DFT results

compound  space group  method  result
BaAuGa  #198  r²SCAN  volume 28 Å³ per atom
18R-SnSe$_2$  -  HSE06, with r2SCAN's spin-orbit correction  calculated band gap in the photodiode 1.22 eV